{"compound": "inward diffusion of N at the Si-terminated IrSi(011) surface", "system": "axes b < a < c, the most weakly bound atom of an adsorbed layer of 5.1 N atoms/nm² (4 per cell), with the others left on the surface, from its most stable site on the surface to that up to 2.15 Å deep", "method": "r2SCAN+rVV10 on rescaled rev-vdW-DF2 geometries", "remark": "not checked against measurements; the layer reconstructs the surface, and other reconstructions may be lower; metastable, as a structure with two adatoms bonded lies lower; a whole plane shifted sideways, so it may depend on the slab's size; the saddle leads to a state with another adatom moved", "overall barrier (without zero-point energy) [eV]": 2.65}
{"compound": "HfF4(100) surface", "system": "ligand transfer F* + BF2Cl → Cl* + BF3, which hands Cl to a top Hf atom (originally bonded to 6 F), 1.52 nm² cell", "method": "r2SCAN+rVV10", "remark": "this method missed its lab check on barriers; a more strongly bound state lies off this path", "overall barrier (largest rise from any state to a later one, desorption included) [eV]": 0.48}
{"compound": "β-phase Ga2O3(010) surface after hydroxylation, with areal densities of 5.8 nm⁻² for terminal OH and 5.8 nm⁻² for bridging OH", "system": "reaction O-In(NMe2)2* + H2O → O-In(NMe2)(OH)* + HNMe2 (co-reactant's ligand exchange; following O-H* + In(NMe2)3 → O-In(NMe2)2* + HNMe2; the grafted In is bonded to one O and two OH of the surface), 1.37 nm² cell", "method": "HSE06-D3(BJ)//r2SCAN+rVV10", "remark": "r2SCAN+rVV10 missed its lab check on barriers; a barrierless path may exist; a higher saddle may lie on the way; other bonds change too; the path ends above the lowest product, and the step's own rise may be far lower; the saddle covers only a later part of the step", "overall barrier (largest rise from any state to a later one, desorption included) [eV]": 1.14}
{"compound": "boron outdiffusion at the copper (110) surface", "system": "1.8 B atoms/nm², from its most stable site up to 2.15 Å deep to that on the surface", "method": "r2SCAN+rVV10 on rescaled rev-vdW-DF2 geometries", "remark": "not checked against measurements; a host atom moved far off its site; the saddle leads to a state with a displaced host atom", "overall barrier (without zero-point energy) [eV]": 0.22}
{"compound": "hydroxylated bixbyite In2O3(111) with 3.4×10¹⁴ cm⁻² bridging OH groups", "system": "reaction O-H* + InEt2(hmds) → O-InEt2* + SiMe3(NHSiMe3) (first ligand exchange; hmds = bis(trimethylsilyl)amido), 1.78 nm² cell", "method": "r2SCAN+rVV10", "remark": "this method missed its lab check on barriers; the path ends above the lowest product, and the step's own rise may be far lower", "overall barrier (largest rise from any state to a later one, desorption included) [eV]": 1.89}
{"compound": "MgCl2(10-14) surface", "system": "ligand transfer Cl* + Hacnac → acnac* + HCl (acnac = 4-iminopent-2-en-2-olate), which hands acnac to a top Mg atom (originally bonded to 5 Cl), 1.56 nm² cell", "method": "r2SCAN+rVV10", "remark": "this method missed its lab check on barriers; the product has a lower form", "overall barrier (largest rise from any state to a later one, desorption included) [eV]": 2.10}
{"compound": "hydroxylated monoclinic HfO2(001), with 7.6 bridging OH per nm²", "system": "reaction O-H* + O-Mg(C5H5)* → (O)2Mg* + CpH (later ligand exchange; following O-H* + MgCp2 → O-Mg(C5H5)* + CpH; the grafted Mg is bonded to two O and one OH of the surface), 1.06 nm² cell", "method": "rev-vdW-DF2//r2SCAN+rVV10", "remark": "r2SCAN+rVV10 missed its lab check on barriers; the path ends above the lowest product, and the step's own rise may be far lower", "overall barrier (largest rise from any state to a later one, desorption included) [eV]": 2.21}
{"compound": "O out-diffusion at the Si/Ti-terminated TiSi(210) surface", "system": "axes b < c < a, the most weakly bound atom of an adsorbed layer of 10.3 O atoms/nm² (10 per cell), with the others left on the surface, from its most stable site up to 2.15 Å deep to that on the surface", "method": "r2SCAN+rVV10 on rescaled rev-vdW-DF2 geometries", "remark": "not checked against measurements", "overall barrier (without zero-point energy) [eV]": 1.13}